crystal, space group, functional, result
In4BAs3Sb2, R3m, GGA-PBEsol, elastic stiffness coefficient c33 113.6 GPa; elastic stiffness coefficient c44 20.63 GPa; Poisson's ratio from the Hill-averaged bulk and shear moduli 0.350; Vickers hardness (empirical model) 2.648 GPa; polycrystalline P-wave velocity 3.682 km/s; transverse acoustic velocity v_T in polycrystalline form 1.766 km/s
InGeO₃, P3̄1m, HSE, elastic stiffness coefficient c33 156.1 GPa; elastic stiffness coefficient c44 35.05 GPa; Poisson's ratio from the Hill-averaged bulk and shear moduli 0.316; polycrystalline P-wave velocity 5.855 km/s; transverse acoustic velocity v_T in polycrystalline form 3.039 km/s; Debye temperature Θ_D from the average sound velocity 414.5 K
HfTaCu, P4/nmm, r²SCAN, elastic stiffness coefficient c33 225.7 GPa; elastic stiffness coefficient c44 68.83 GPa; Poisson's ratio from the Hill-averaged bulk and shear moduli 0.326; polycrystalline P-wave velocity 4.123 km/s; transverse acoustic velocity v_T in polycrystalline form 2.094 km/s; Debye temperature Θ_D from the average sound velocity 271.0 K
BaMg₂H₆, P4/mmm, GGA-PBEsol, elastic stiffness coefficient c33 79.25 GPa; elastic stiffness coefficient c44 15.69 GPa; Poisson's ratio from the Hill-averaged bulk and shear moduli 0.263; polycrystalline P-wave velocity 5.243 km/s; transverse acoustic velocity v_T in polycrystalline form 2.972 km/s; Debye temperature Θ_D from the average sound velocity 412.7 K
CdAs₂, I4₁22, GGA-PBEsol, elastic stiffness coefficient c33 91.17 GPa; elastic stiffness coefficient c44 32.09 GPa; Poisson's ratio from the Hill-averaged bulk and shear moduli 0.304
YBi₃Se₄F₄, P3m1, HSE06+D3(BJ), "elastic stiffness coefficient c33 28.85 GPa; elastic stiffness coefficient c44 24.41 GPa; largest normal-mode wavenumber at the simulation cell's Brillouin-zone center 387.6 cm⁻¹; energy of mixing ΔE_mix (reference states: BiSeF and YSeF, both in space group P3m1) -16.11 meV/atom; Poisson's ratio from the Hill-averaged bulk and shear moduli 0.266; polycrystalline P-wave velocity 3.103 km/s"
SnGeSTe, R3m, GGA-PBEsol, elastic stiffness coefficient c33 54.12 GPa; elastic stiffness coefficient c44 38.89 GPa; Poisson's ratio from the Hill-averaged bulk and shear moduli 0.235; polycrystalline P-wave velocity 3.802 km/s; transverse acoustic velocity v_T in polycrystalline form 2.237 km/s; Debye temperature Θ_D from the average sound velocity 252.5 K
CsPbTlCl₆, P312, GGA-PBEsol, elastic stiffness coefficient c33 10.59 GPa; elastic stiffness coefficient c44 5.22 GPa; Poisson's ratio from the Hill-averaged bulk and shear moduli 0.364; polycrystalline P-wave velocity 2.101 km/s; transverse acoustic velocity v_T in polycrystalline form 0.970 km/s; Debye temperature Θ_D from the average sound velocity 97.65 K
Y₄CuZn₂Al, R3̄m, GGA-PBEsol, elastic stiffness coefficient c33 133.5 GPa; elastic stiffness coefficient c44 31.90 GPa; Poisson's ratio from the Hill-averaged bulk and shear moduli 0.285; polycrystalline P-wave velocity 4.564 km/s; transverse acoustic velocity v_T in polycrystalline form 2.502 km/s; Debye temperature Θ_D from the average sound velocity 298.0 K
BTeF, R3m, rev-vdW-DF2, elastic stiffness coefficient c33 23.43 GPa; elastic stiffness coefficient c44 6.76 GPa; Poisson's ratio from the Hill-averaged bulk and shear moduli 0.198
ZrMoN, P4/nmm, GGA-PBEsol, "elastic stiffness coefficient c33 490.7 GPa; elastic stiffness coefficient c44 114.4 GPa; orientationally averaged unscreened plasma frequency 5.167 eV; ħω_p,ab 5.171 eV; bare c-axis plasma frequency ω_p,c 5.160 eV; ρ × λ (directional average) 11.55 10⁻¹⁶ Ω m²"
Sr2Sc2O5, P4/mmm, GGA-PBEsol, elastic stiffness coefficient c33 163.9 GPa; elastic stiffness coefficient c44 45.04 GPa; Poisson's ratio from the Hill-averaged bulk and shear moduli 0.385
LaPdZn₂Si, I4mm, GGA-PBEsol, "elastic stiffness coefficient c33 142.9 GPa; elastic stiffness coefficient c44 47.21 GPa; orientationally averaged unscreened plasma frequency 5.144 eV; ħω_p,ab 5.135 eV; bare c-axis plasma frequency ω_p,c 5.162 eV; ρ × λ (directional average) 12.76 10⁻¹⁶ Ω m²"
WPt₃In₂, P4/mmm, GGA-PBEsol, elastic stiffness coefficient c33 263.4 GPa; elastic stiffness coefficient c44 38.25 GPa; Poisson's ratio from the Hill-averaged bulk and shear moduli 0.390; polycrystalline P-wave velocity 3.935 km/s; transverse acoustic velocity v_T in polycrystalline form 1.672 km/s; Debye temperature Θ_D from the average sound velocity 220.8 K
LiScTe₂, R3̄m, GGA-PBEsol, elastic stiffness coefficient c33 59.70 GPa; elastic stiffness coefficient c44 22.40 GPa; Poisson's ratio from the Hill-averaged bulk and shear moduli 0.238; polycrystalline P-wave velocity 3.764 km/s; transverse acoustic velocity v_T in polycrystalline form 2.208 km/s; Debye temperature Θ_D from the average sound velocity 249.5 K
Ba₂IrAuN, P4/mmm, GGA-PBEsol, elastic stiffness coefficient c33 334.6 GPa; elastic stiffness coefficient c44 19.08 GPa; Poisson's ratio from the Hill-averaged bulk and shear moduli 0.303; polycrystalline P-wave velocity 3.556 km/s; transverse acoustic velocity v_T in polycrystalline form 1.891 km/s; Debye temperature Θ_D from the average sound velocity 217.7 K
ScZrP₂, I4₁/amd, GGA-PBEsol, elastic stiffness coefficient c33 300.8 GPa; elastic stiffness coefficient c44 52.52 GPa; Poisson's ratio from the Hill-averaged bulk and shear moduli 0.243; polycrystalline P-wave velocity 7.098 km/s; transverse acoustic velocity v_T in polycrystalline form 4.134 km/s; Debye temperature Θ_D from the average sound velocity 521.7 K
K₂CdZrO₄, I4̄, GGA-PBEsol, elastic stiffness coefficient c33 32.53 GPa; elastic stiffness coefficient c44 19.79 GPa; Poisson's ratio from the Hill-averaged bulk and shear moduli 0.365; polycrystalline P-wave velocity 3.737 km/s; transverse acoustic velocity v_T in polycrystalline form 1.721 km/s; Debye temperature Θ_D from the average sound velocity 218.0 K
Ca₂Au₃Si, R3̄m, GGA-PBEsol, "elastic stiffness coefficient c33 151.4 GPa; elastic stiffness coefficient c44 34.00 GPa; orientationally averaged unscreened plasma frequency 5.504 eV; ħω_p,ab 5.048 eV; bare c-axis plasma frequency ω_p,c 6.318 eV; ρ × λ (directional average) 13.75 10⁻¹⁶ Ω m²"
InAl₃PSb₃, R3m, GGA-PBEsol, elastic stiffness coefficient c33 104.1 GPa; elastic stiffness coefficient c44 25.83 GPa; largest normal-mode wavenumber at the simulation cell's Brillouin-zone center 358.4 cm⁻¹; Poisson's ratio from the Hill-averaged bulk and shear moduli 0.281; Vickers hardness (empirical model) 4.389 GPa; polycrystalline P-wave velocity 4.659 km/s
Sc2GeO, P63/mmc, GGA-PBEsol, elastic stiffness coefficient c33 238.7 GPa; elastic stiffness coefficient c44 96.87 GPa; Poisson's ratio from the Hill-averaged bulk and shear moduli 0.249; polycrystalline P-wave velocity 6.754 km/s; transverse acoustic velocity v_T in polycrystalline form 3.905 km/s; Debye temperature Θ_D from the average sound velocity 527.8 K
Pt₂MgGa, P4/mmm, GGA-PBEsol, elastic stiffness coefficient c33 214.8 GPa; elastic stiffness coefficient c44 74.20 GPa; Poisson's ratio from the Hill-averaged bulk and shear moduli 0.337; polycrystalline P-wave velocity 4.225 km/s; transverse acoustic velocity v_T in polycrystalline form 2.096 km/s; Debye temperature Θ_D from the average sound velocity 283.9 K
RuNi₃, I4/mmm, HSE, elastic stiffness coefficient c33 359.2 GPa; elastic stiffness coefficient c44 160.0 GPa; Poisson's ratio from the Hill-averaged bulk and shear moduli 0.305; polycrystalline P-wave velocity 6.253 km/s; transverse acoustic velocity v_T in polycrystalline form 3.309 km/s; Debye temperature Θ_D from the average sound velocity 493.1 K
BaLiIn3, I-4m2, r²SCAN, elastic stiffness coefficient c33 64.47 GPa; elastic stiffness coefficient c44 26.55 GPa; Poisson's ratio from the Hill-averaged bulk and shear moduli 0.216; polycrystalline P-wave velocity 3.487 km/s; transverse acoustic velocity v_T in polycrystalline form 2.099 km/s; Debye temperature Θ_D from the average sound velocity 225.1 K